Simulation summary

Compound; Space group; System; Functional; Remark; Mean electron mass [m_e]
C4I2F6Te; C2/c; -; SG4; -; 2.64
calcium ferrite-type CaAl2O4; Pnma; at 8 GPa; hybrid DFT (HSE06); -; 0.79
TlGaF6; R-3; +1.5% biaxial strain in the (0001) plane; DFT-PBEsol; -; 0.56
C7H6Cl4N2O2; Cc; -; DFT (LDA); -; 2.84
Al3GaP4S12Se4; P1; -; DFT (r2SCAN); -; 0.83
Ga2SiO5; Cmcm; -; DFT (r2SCAN); -; 0.35
Rh4As4Te3Se; R3; -; DFT (r2SCAN); -; 0.41
SrMoO4; I41/amd; -; hybrid DFT (HSE06); -; 1.12
PbP2O6; P-31m; at 7.5 GPa; DFT-PBEsol; -; 0.80
Ga2Al4P3Sb3; P-4m2; -3.6% biaxial strain in the (001) plane, other dimensions held; rMGGAC; -; 0.28
orthorhombic perovskite BiInO3; Pna21; -; DFT (r2SCAN); doubtful; 0.90
ZrSnSe2S2; P-4; at 6 GPa; rSCAN; -; 0.51
KAsZr2O6; Amm2; at 6 GPa; DFT (r2SCAN); -; 1.01
MgCl2; -; 2D sheet, +1% biaxial strain in its plane; HSE12s; -; 0.40
Mg2SnO4; C2/m; +1.5% uniaxial strain along [100], other dimensions held; MVS; -; 0.33
BaGe3O4; P-62c; on the lattice of BaSn3O4; TASK; -; 0.48
CsRb2ReO4; I-42m; -; TASK; doubtful; 1.71
rhombohedral Ba2BiTaO6; -; +1.2% shear strain between [1-100] and [0001]; hybrid DFT (HSE06); doubtful; 0.48
ZrMoWO8; Cm; -0.75% uniaxial strain along [010]; hybrid DFT (HSE06); -; 0.86
PbZrO3; P4mm; on the lattice of PbSnO3; DFT (LDA); -; 0.30
CsCrS2O8; P-3; -; OFR2; doubtful; 7.16
Ag3NbSeTe3; Ima2; Cm order with 42% unlike pairs; DFT-PBEsol; doubtful; 1.00
CsLaTi2O6; P4/mmm; -; DFT (r2SCAN); doubtful; 0.69
C2H7N3S2; P-1; at 3 GPa; r²SCAN+rVV10; doubtful: the cell may not be fully relaxed; 1.48
LT-TiPtGe; -; +3.6% shear strain between [001] and [110]; DFT (LDA); doubtful; 0.53
Ga2S3; I41md; +2% uniaxial strain along [001]; mTASK; -; 0.64
ScPO4; P6222; -; hybrid DFT (HSE06); -; 0.65
LiNbO2; P63/mmc; -3% uniaxial strain along [1-100]; hybrid DFT (HSE06); -; 1.31
BeZn2Se2Te; P3m1; +2.25% biaxial strain in the (10-10) plane, other dimensions held; GLLB-SC; -; 0.14
CuPtF6; P-1; -; DFT (r2SCAN); doubtful; 5.00
Mg2CdSn3O6; Cm; -; rev-vdW-DF2; -; 0.30
Sr2AsBr; R-3m; -; hybrid DFT (HSE06); -; 0.26